gas-phase oxidative addition Rh(C2H4)(acac) + Si2H6 → Rh(C2H4)(SiH3)2(acac), acac: acetylacetonate; transition-state theory with Eckart tunneling on r²SCAN-D4//ωB97X-D3(BJ) (remark: the same calculation in ωB97M-V missed its lab check on rates; in ωB97M-V at 300 °C it's limited by collisions, so only an upper bound; overstated, as the saddle lies below the reactants; may be far slower at low pressure); log10 of the high-pressure-limit rate constant (cm³ molecule⁻¹ s⁻¹) at 100 °C -9.5; log10 of the high-pressure-limit rate constant (cm³ molecule⁻¹ s⁻¹) at 200 °C -9.4; log10 of the high-pressure-limit rate constant (cm³ molecule⁻¹ s⁻¹) at 300 °C -9.4; log10 of the high-pressure-limit rate constant (cm³ molecule⁻¹ s⁻¹) at 400 °C -9.4
gas-phase abstraction Ni(dmap)2 + OH → Ni(CH3N(CH3)CH2CH(CH2)O)(dmap) + H2O, dmap: 1-dimethylamino-2-propoxide; transition-state theory with Eckart tunneling on r²SCAN-D4//ωB97X-D3(BJ) (remark: not checked against measurements; overstated, as the saddle lies below the reactants); log10 of the high-pressure-limit rate constant (cm³ molecule⁻¹ s⁻¹) at 100 °C -9.3; log10 of the high-pressure-limit rate constant (cm³ molecule⁻¹ s⁻¹) at 200 °C -9.3; log10 of the high-pressure-limit rate constant (cm³ molecule⁻¹ s⁻¹) at 300 °C -9.6; log10 of the high-pressure-limit rate constant (cm³ molecule⁻¹ s⁻¹) at 400 °C -10.0
protonolysis reaction TiF4 + (CH3)2NNH2 → Ti(CH3N(CH3)NH)F3 + HF in the gas phase; transition-state theory with Eckart tunneling on CCSD(T)//ωB97X-D3(BJ) (remark: the same calculation in ωB97M-V missed its lab check on rates; its basis overbinds saddles with such heavy atoms, so the barrier is probably too low); log10 of the high-pressure-limit rate constant (cm³ molecule⁻¹ s⁻¹) at 100 °C -16.6; log10 of the high-pressure-limit rate constant (cm³ molecule⁻¹ s⁻¹) at 200 °C -16.2; log10 of the high-pressure-limit rate constant (cm³ molecule⁻¹ s⁻¹) at 300 °C -15.9; log10 of the high-pressure-limit rate constant (cm³ molecule⁻¹ s⁻¹) at 400 °C -15.7
the gas-phase abstraction Al(C2H5)3 + OH → Al(C2H4)(C2H5)2 + H2O; transition-state theory with Eckart tunneling on r²SCAN-D4//ωB97X-D3(BJ) (remark: in ωB97M-V at 300 °C it's limited by collisions, so only an upper bound; overstated, as the saddle lies below the reactants; the pair may be trapped as a complex); log10 of the high-pressure-limit rate constant (cm³ molecule⁻¹ s⁻¹) at 100 °C -9.2; log10 of the high-pressure-limit rate constant (cm³ molecule⁻¹ s⁻¹) at 200 °C -9.2; log10 of the high-pressure-limit rate constant (cm³ molecule⁻¹ s⁻¹) at 300 °C -9.1; log10 of the high-pressure-limit rate constant (cm³ molecule⁻¹ s⁻¹) at 400 °C -9.1
gas-phase silylation Ir(CH2CHCHCH2)Cp + SiH4 → Ir(CH2CHCHCH2)(SiH3) + CpH; transition-state theory with Eckart tunneling on PBE0-D3(BJ)//ωB97X-D3(BJ) (remark: not checked against measurements; in ωB97M-V at 300 °C it's limited by the products' separation, so only an upper bound); log10 of the high-pressure-limit rate constant (cm³ molecule⁻¹ s⁻¹) at 100 °C -34.1; log10 of the high-pressure-limit rate constant (cm³ molecule⁻¹ s⁻¹) at 200 °C -28.2; log10 of the high-pressure-limit rate constant (cm³ molecule⁻¹ s⁻¹) at 300 °C -24.3; log10 of the high-pressure-limit rate constant (cm³ molecule⁻¹ s⁻¹) at 400 °C -21.8
gas-phase ligand exchange MoCp(CO)2(NO) + AlCl3 → MoCl(CO)2(NO) + AlCpCl2; transition-state theory with Eckart tunneling on PBE0-D3(BJ)//ωB97X-D3(BJ) (remark: not checked against measurements; in ωB97M-V at 300 °C it's limited by the products' separation, so only an upper bound); log10 of the high-pressure-limit rate constant (cm³ molecule⁻¹ s⁻¹) at 100 °C -28.2; log10 of the high-pressure-limit rate constant (cm³ molecule⁻¹ s⁻¹) at 200 °C -23.9; log10 of the high-pressure-limit rate constant (cm³ molecule⁻¹ s⁻¹) at 300 °C -21.1; log10 of the high-pressure-limit rate constant (cm³ molecule⁻¹ s⁻¹) at 400 °C -19.2
vapor-phase oxidative addition (OA) step PtCl2(CO) + CH3CH2I → Pt(C2H5)Cl2I(CO); transition-state theory with Eckart tunneling on PW6B95-D3(BJ)//ωB97X-D3(BJ) (remark: the same calculation in ωB97M-V missed its lab check on rates; may be far slower at low pressure; the pair may be trapped as a complex; backside and radical paths weren't searched); log10 of the high-pressure-limit rate constant (cm³ molecule⁻¹ s⁻¹) at 100 °C -15.3; log10 of the high-pressure-limit rate constant (cm³ molecule⁻¹ s⁻¹) at 200 °C -15.2; log10 of the high-pressure-limit rate constant (cm³ molecule⁻¹ s⁻¹) at 300 °C -15.2; log10 of the high-pressure-limit rate constant (cm³ molecule⁻¹ s⁻¹) at 400 °C -15.1
oxidative addition Ru(tmm)(CO)2(g) + Si2H6(g) → Ru(SiH3)2(tmm)(CO)2(g), tmm: trimethylenemethane; transition-state theory with Eckart tunneling on PBE0-D3(BJ)//ωB97X-D3(BJ) (remark: the same calculation in ωB97M-V missed its lab check on rates; overstated, as the saddle lies below the reactants; may be far slower at low pressure); log10 of the high-pressure-limit rate constant (cm³ molecule⁻¹ s⁻¹) at 100 °C -11.4; log10 of the high-pressure-limit rate constant (cm³ molecule⁻¹ s⁻¹) at 200 °C -12.2; log10 of the high-pressure-limit rate constant (cm³ molecule⁻¹ s⁻¹) at 300 °C -12.6; log10 of the high-pressure-limit rate constant (cm³ molecule⁻¹ s⁻¹) at 400 °C -12.9
SiH3N(CH3)2 + SiCl2 → CH3N(CH3)SiH2SiHCl2 (insertion, gas phase); transition-state theory with Eckart tunneling on ωB97M-V//ωB97X-D3(BJ) (remark: this method missed its lab check on rates; may be far slower at low pressure); log10 of the high-pressure-limit rate constant (cm³ molecule⁻¹ s⁻¹) at 100 °C -21.1; log10 of the high-pressure-limit rate constant (cm³ molecule⁻¹ s⁻¹) at 200 °C -19.8; log10 of the high-pressure-limit rate constant (cm³ molecule⁻¹ s⁻¹) at 300 °C -19.0; log10 of the high-pressure-limit rate constant (cm³ molecule⁻¹ s⁻¹) at 400 °C -18.4
the gas-phase addition MoOCl4 + BH3 → MoH(BH2O)Cl4; transition-state theory with Eckart tunneling on CCSD(T)//ωB97X-D3(BJ) (remark: not checked against measurements; one step's saddle wasn't found in DFT; may be far slower at low pressure; its basis overbinds saddles with such heavy atoms, so the barrier is probably too low); log10 of the high-pressure-limit rate constant (cm³ molecule⁻¹ s⁻¹) at 100 °C -15.2; log10 of the high-pressure-limit rate constant (cm³ molecule⁻¹ s⁻¹) at 200 °C -14.7; log10 of the high-pressure-limit rate constant (cm³ molecule⁻¹ s⁻¹) at 300 °C -14.3; log10 of the high-pressure-limit rate constant (cm³ molecule⁻¹ s⁻¹) at 400 °C -14.1
BCl3 + HN(CH3)2 → BCl2N(CH3)2 + HCl (gas-phase protonolysis); transition-state theory with Eckart tunneling on PW6B95-D3(BJ)//ωB97X-D3(BJ) (remark: the same calculation in ωB97M-V missed its lab check on rates; overstated, as the saddle lies below the reactants); log10 of the high-pressure-limit rate constant (cm³ molecule⁻¹ s⁻¹) at 100 °C -14.7; log10 of the high-pressure-limit rate constant (cm³ molecule⁻¹ s⁻¹) at 200 °C -14.7; log10 of the high-pressure-limit rate constant (cm³ molecule⁻¹ s⁻¹) at 300 °C -14.6; log10 of the high-pressure-limit rate constant (cm³ molecule⁻¹ s⁻¹) at 400 °C -14.5
gas-phase abstraction Ir(MeCp)(chd) + NH2 → Ir(cyclo[C(CH2)CHCHCHCH])(chd) + NH3, chd: 1,3-cyclohexadiene; transition-state theory with Eckart tunneling on PW6B95-D3(BJ)//ωB97X-D3(BJ) (remark: not checked against measurements); log10 of the high-pressure-limit rate constant (cm³ molecule⁻¹ s⁻¹) at 100 °C -15.7; log10 of the high-pressure-limit rate constant (cm³ molecule⁻¹ s⁻¹) at 200 °C -15.4; log10 of the high-pressure-limit rate constant (cm³ molecule⁻¹ s⁻¹) at 300 °C -15.1; log10 of the high-pressure-limit rate constant (cm³ molecule⁻¹ s⁻¹) at 400 °C -14.9
gas-phase reaction Hf(CH3)2Cp2 + cyclo[OSiH2OSiH2OSiH2] → Hf(OSiH2OSiH2OSiH2(cyclo[CHCHCHCHCH]))(CH3)2Cp, second reactant: a molecular model of a siloxane ring of three Si; surface modeled: silica; transition-state theory with Eckart tunneling on PW6B95-D3(BJ)//ωB97X-D3(BJ) (remark: not checked against measurements; another of the model's groups binds in the highest saddle, which may lie too low); log10 of the high-pressure-limit rate constant (cm³ molecule⁻¹ s⁻¹) at 100 °C -37.2; log10 of the high-pressure-limit rate constant (cm³ molecule⁻¹ s⁻¹) at 200 °C -32.6; log10 of the high-pressure-limit rate constant (cm³ molecule⁻¹ s⁻¹) at 300 °C -29.7; log10 of the high-pressure-limit rate constant (cm³ molecule⁻¹ s⁻¹) at 400 °C -27.5
vapor-phase oxidative addition (OA) step IrCl(CO)3 + H2O → IrH(OH)Cl(CO)3; transition-state theory with Eckart tunneling on ωB97M-V//ωB97X-D3(BJ) (remark: this method missed its lab check on rates; may be far slower at low pressure); log10 of the high-pressure-limit rate constant (cm³ molecule⁻¹ s⁻¹) at 100 °C -38.7; log10 of the high-pressure-limit rate constant (cm³ molecule⁻¹ s⁻¹) at 200 °C -33.5; log10 of the high-pressure-limit rate constant (cm³ molecule⁻¹ s⁻¹) at 300 °C -29.9; log10 of the high-pressure-limit rate constant (cm³ molecule⁻¹ s⁻¹) at 400 °C -27.4
the gas-phase reaction SiCl(CH3)3 + Si(OSiH3)3 → Si(CH3)3 + SiCl(OSiH3)3, second reactant: a molecular model of an E′ centre, which is a threefold Si with an unpaired electron; surface modeled: silica; transition-state theory with Eckart tunneling on r²SCAN-D4//ωB97X-D3(BJ) (remark: not checked against measurements); log10 of the high-pressure-limit rate constant (cm³ molecule⁻¹ s⁻¹) at 100 °C -24.8; log10 of the high-pressure-limit rate constant (cm³ molecule⁻¹ s⁻¹) at 200 °C -23.0; log10 of the high-pressure-limit rate constant (cm³ molecule⁻¹ s⁻¹) at 300 °C -21.8; log10 of the high-pressure-limit rate constant (cm³ molecule⁻¹ s⁻¹) at 400 °C -20.9
TiF4 + SiCl2 → Ti(SiCl2F)F3 (insertion, gas phase); transition-state theory with Eckart tunneling on PBE0-D3(BJ)//ωB97X-D3(BJ) (remark: the same calculation in ωB97M-V missed its lab check on rates; a lower saddle may exist; may be far slower at low pressure); log10 of the high-pressure-limit rate constant (cm³ molecule⁻¹ s⁻¹) at 100 °C -13.8; log10 of the high-pressure-limit rate constant (cm³ molecule⁻¹ s⁻¹) at 200 °C -13.9; log10 of the high-pressure-limit rate constant (cm³ molecule⁻¹ s⁻¹) at 300 °C -13.9; log10 of the high-pressure-limit rate constant (cm³ molecule⁻¹ s⁻¹) at 400 °C -13.9
TiI4 + CH3OH → Ti(CH3O)I3 + HI (gas-phase protonolysis); transition-state theory with Eckart tunneling on r²SCAN-D4//ωB97X-D3(BJ) (remark: the same calculation in ωB97M-V missed its lab check on rates); log10 of the high-pressure-limit rate constant (cm³ molecule⁻¹ s⁻¹) at 100 °C -15.0; log10 of the high-pressure-limit rate constant (cm³ molecule⁻¹ s⁻¹) at 200 °C -14.6; log10 of the high-pressure-limit rate constant (cm³ molecule⁻¹ s⁻¹) at 300 °C -14.3; log10 of the high-pressure-limit rate constant (cm³ molecule⁻¹ s⁻¹) at 400 °C -14.0
gas-phase ligand exchange Si(CH3)3(N(CH3)2) + AlCl3 → SiCl(CH3)3 + Al(N(CH3)2)Cl2; transition-state theory with Eckart tunneling on r²SCAN-D4//ωB97X-D3(BJ) (remark: not checked against measurements; overstated, as the saddle lies below the reactants; the pair may be trapped as a complex); log10 of the high-pressure-limit rate constant (cm³ molecule⁻¹ s⁻¹) at 100 °C -15.3; log10 of the high-pressure-limit rate constant (cm³ molecule⁻¹ s⁻¹) at 200 °C -15.5; log10 of the high-pressure-limit rate constant (cm³ molecule⁻¹ s⁻¹) at 300 °C -15.7; log10 of the high-pressure-limit rate constant (cm³ molecule⁻¹ s⁻¹) at 400 °C -15.7
gas-phase ligand exchange Rh(CH2CHCHCH2)Cp + AlCl3 → Rh(CH2CHCHCH2)Cl + AlCpCl2; transition-state theory with Eckart tunneling on PW6B95-D3(BJ)//ωB97X-D3(BJ) (remark: not checked against measurements; in ωB97M-V at 300 °C it's limited by the products' separation, so only an upper bound; overstated, as the saddle lies below the reactants); log10 of the high-pressure-limit rate constant (cm³ molecule⁻¹ s⁻¹) at 100 °C -27.1; log10 of the high-pressure-limit rate constant (cm³ molecule⁻¹ s⁻¹) at 200 °C -23.0; log10 of the high-pressure-limit rate constant (cm³ molecule⁻¹ s⁻¹) at 300 °C -20.4; log10 of the high-pressure-limit rate constant (cm³ molecule⁻¹ s⁻¹) at 400 °C -18.5
metathesis reaction WCl6 + AlI3 → WCl5I + AlClI2 in the gas phase; transition-state theory with Eckart tunneling on r²SCAN-D4//ωB97X-D3(BJ) (remark: not checked against measurements); log10 of the high-pressure-limit rate constant (cm³ molecule⁻¹ s⁻¹) at 100 °C -19.1; log10 of the high-pressure-limit rate constant (cm³ molecule⁻¹ s⁻¹) at 200 °C -18.3; log10 of the high-pressure-limit rate constant (cm³ molecule⁻¹ s⁻¹) at 300 °C -17.8; log10 of the high-pressure-limit rate constant (cm³ molecule⁻¹ s⁻¹) at 400 °C -17.4
gas-phase reaction HN(CH3)2 + SiF(OSiH3)3 → HF + Si(OSiH3)3(N(CH3)2), second reactant: a molecular model of a fluoride; surface modeled: silica; transition-state theory with Eckart tunneling on PW6B95-D3(BJ)//ωB97X-D3(BJ) (remark: not checked against measurements); log10 of the high-pressure-limit rate constant (cm³ molecule⁻¹ s⁻¹) at 100 °C -25.1; log10 of the high-pressure-limit rate constant (cm³ molecule⁻¹ s⁻¹) at 200 °C -23.2; log10 of the high-pressure-limit rate constant (cm³ molecule⁻¹ s⁻¹) at 300 °C -21.9; log10 of the high-pressure-limit rate constant (cm³ molecule⁻¹ s⁻¹) at 400 °C -20.9
vapor-phase oxidative addition (OA) step Co(CO)3 + NH3 → CoH(NH2)(CO)3; transition-state theory with Eckart tunneling on ωB97M-V//ωB97X-D3(BJ) (remark: this method missed its lab check on rates; may be far slower at low pressure); log10 of the high-pressure-limit rate constant (cm³ molecule⁻¹ s⁻¹) at 100 °C -25.9; log10 of the high-pressure-limit rate constant (cm³ molecule⁻¹ s⁻¹) at 200 °C -23.1; log10 of the high-pressure-limit rate constant (cm³ molecule⁻¹ s⁻¹) at 300 °C -21.2; log10 of the high-pressure-limit rate constant (cm³ molecule⁻¹ s⁻¹) at 400 °C -19.9
addition reaction MoO2Br2 + H2 → Mo(OH)2Br2 in the gas phase; transition-state theory with Eckart tunneling on CCSD(T)//ωB97X-D3(BJ) (remark: not checked against measurements; needs a change of spin, so may be far slower; may be far slower at low pressure; a path in another spin may be far faster; its basis overbinds saddles with such heavy atoms, so the barrier is probably too low); log10 of the singlet-channel high-pressure limiting rate coefficient in cm³ molecule⁻¹ s⁻¹ at 100 °C -39.8; log10 of the singlet-channel high-pressure limiting rate coefficient in cm³ molecule⁻¹ s⁻¹ at 200 °C -34.9; log10 of the singlet-channel high-pressure limiting rate coefficient in cm³ molecule⁻¹ s⁻¹ at 300 °C -31.2; log10 of the singlet-channel high-pressure limiting rate coefficient in cm³ molecule⁻¹ s⁻¹ at 400 °C -28.5
gas-phase silylation Ni(tmeda)Cl2 + Si2H6 → Ni(tmeda)(SiH3)Cl + SiH3Cl, tmeda: tetramethylethylenediamine; transition-state theory with Eckart tunneling on r²SCAN-D4//ωB97X-D3(BJ) (remark: not checked against measurements; needs a change of spin, so may be far slower); log10 of the singlet-channel high-pressure limiting rate coefficient in cm³ molecule⁻¹ s⁻¹ at 100 °C -26.7; log10 of the singlet-channel high-pressure limiting rate coefficient in cm³ molecule⁻¹ s⁻¹ at 200 °C -24.4; log10 of the singlet-channel high-pressure limiting rate coefficient in cm³ molecule⁻¹ s⁻¹ at 300 °C -22.9; log10 of the singlet-channel high-pressure limiting rate coefficient in cm³ molecule⁻¹ s⁻¹ at 400 °C -21.8
addition reaction WO2Cl2 + Si2H6 → WO(SiH3O)(SiH3)Cl2 in the gas phase; transition-state theory with Eckart tunneling on CCSD(T)//ωB97X-D3(BJ) (remark: not checked against measurements; may be far slower at low pressure; its basis overbinds saddles with such heavy atoms, so the barrier is probably too low); log10 of the high-pressure-limit rate constant (cm³ molecule⁻¹ s⁻¹) at 100 °C -32.1; log10 of the high-pressure-limit rate constant (cm³ molecule⁻¹ s⁻¹) at 200 °C -28.5; log10 of the high-pressure-limit rate constant (cm³ molecule⁻¹ s⁻¹) at 300 °C -26.1; log10 of the high-pressure-limit rate constant (cm³ molecule⁻¹ s⁻¹) at 400 °C -24.4
the gas-phase reaction WCl5 + Si(OH)(NH2)3 → W(OSi(NH2)3)Cl4 + HCl, second reactant: a molecular model of a silanol on nitride; surface modeled: silicon nitride; transition-state theory with Eckart tunneling on PBE0-D3(BJ)//ωB97X-D3(BJ) (remark: not checked against measurements; overstated, as the saddle lies below the reactants; strong spin-orbit coupling is left out); log10 of the high-pressure-limit rate constant (cm³ molecule⁻¹ s⁻¹) at 100 °C -11.4; log10 of the high-pressure-limit rate constant (cm³ molecule⁻¹ s⁻¹) at 200 °C -12.3; log10 of the high-pressure-limit rate constant (cm³ molecule⁻¹ s⁻¹) at 300 °C -12.8; log10 of the high-pressure-limit rate constant (cm³ molecule⁻¹ s⁻¹) at 400 °C -13.1
abstraction reaction CuI(g) + SiH3(g) → Cu(g) + SiH3I(g); transition-state theory with Eckart tunneling on CCSD(T)//ωB97X-D3(BJ) (remark: not checked against measurements; overstated, as the saddle lies below the reactants; its basis overbinds saddles with such heavy atoms, so the barrier is probably too low); log10 of the high-pressure-limit rate constant (cm³ molecule⁻¹ s⁻¹) at 100 °C -9.4; log10 of the high-pressure-limit rate constant (cm³ molecule⁻¹ s⁻¹) at 200 °C -9.4; log10 of the high-pressure-limit rate constant (cm³ molecule⁻¹ s⁻¹) at 300 °C -9.5; log10 of the high-pressure-limit rate constant (cm³ molecule⁻¹ s⁻¹) at 400 °C -9.8
addition reaction MoOF4 + H2O → Mo(OH)2F4 in the gas phase; transition-state theory with Eckart tunneling on r²SCAN-D4//ωB97X-D3(BJ) (remark: not checked against measurements; may be far slower at low pressure); log10 of the high-pressure-limit rate constant (cm³ molecule⁻¹ s⁻¹) at 100 °C -24.2; log10 of the high-pressure-limit rate constant (cm³ molecule⁻¹ s⁻¹) at 200 °C -22.0; log10 of the high-pressure-limit rate constant (cm³ molecule⁻¹ s⁻¹) at 300 °C -20.4; log10 of the high-pressure-limit rate constant (cm³ molecule⁻¹ s⁻¹) at 400 °C -19.3
the gas-phase reaction MoO2Br2 + Si(OH)(NH2)3 → MoO(OSi(NH2)3)(OH)Br2, second reactant: a molecular model of a silanol on nitride; surface modeled: silicon nitride; transition-state theory with Eckart tunneling on PW6B95-D3(BJ)//ωB97X-D3(BJ) (remark: not checked against measurements; another of the model's groups binds in the highest saddle, which may lie too low; part of the path wasn't followed, so the barrier may be higher); log10 of the high-pressure-limit rate constant (cm³ molecule⁻¹ s⁻¹) at 100 °C -18.7; log10 of the high-pressure-limit rate constant (cm³ molecule⁻¹ s⁻¹) at 200 °C -18.4; log10 of the high-pressure-limit rate constant (cm³ molecule⁻¹ s⁻¹) at 300 °C -18.2; log10 of the high-pressure-limit rate constant (cm³ molecule⁻¹ s⁻¹) at 400 °C -18.0
gas-phase reaction Hf(N(CH3)2)3Cp + Si(NH2)4 → Hf(NHSi(NH2)3)(N(CH3)2)2Cp + HN(CH3)2, second reactant: a molecular model of an amino group; surface modeled: silicon nitride; transition-state theory with Eckart tunneling on PBE0-D3(BJ)//ωB97X-D3(BJ) (remark: not checked against measurements; another of the model's groups binds in the highest saddle, which may lie too low; overstated, as the saddle lies below the reactants); log10 of the high-pressure-limit rate constant (cm³ molecule⁻¹ s⁻¹) at 100 °C -18.1; log10 of the high-pressure-limit rate constant (cm³ molecule⁻¹ s⁻¹) at 200 °C -17.9; log10 of the high-pressure-limit rate constant (cm³ molecule⁻¹ s⁻¹) at 300 °C -17.7; log10 of the high-pressure-limit rate constant (cm³ molecule⁻¹ s⁻¹) at 400 °C -17.6
the gas-phase silylation CoCp2 + SiH4 → Co(SiH3)Cp + CpH; transition-state theory with Eckart tunneling on ωB97M-V//ωB97X-D3(BJ) (remark: not checked against measurements; part of the path wasn't followed, so the barrier may be higher; needs a change of spin, so may be far slower); log_10(k/cm³ molecule⁻¹ s⁻¹) for the S = 1/2 pathway at 100 °C and p → ∞ -32.3; log_10(k/cm³ molecule⁻¹ s⁻¹) for the S = 1/2 pathway at 200 °C and p → ∞ -28.2; log_10(k/cm³ molecule⁻¹ s⁻¹) for the S = 1/2 pathway at 300 °C and p → ∞ -25.5; log_10(k/cm³ molecule⁻¹ s⁻¹) for the S = 1/2 pathway at 400 °C and p → ∞ -23.6
the gas-phase oxidative addition Rh(hfac)(CO)2 + SiH4 → RhH(SiH3)(hfac)(CO)2, hfac: hexafluoroacetylacetonate; transition-state theory with Eckart tunneling on ωB97M-V//ωB97X-D3(BJ) (remark: this method missed its lab check on rates; may be far slower at low pressure); log10 of the high-pressure-limit rate constant (cm³ molecule⁻¹ s⁻¹) at 100 °C -20.2; log10 of the high-pressure-limit rate constant (cm³ molecule⁻¹ s⁻¹) at 200 °C -18.7; log10 of the high-pressure-limit rate constant (cm³ molecule⁻¹ s⁻¹) at 300 °C -17.7; log10 of the high-pressure-limit rate constant (cm³ molecule⁻¹ s⁻¹) at 400 °C -16.9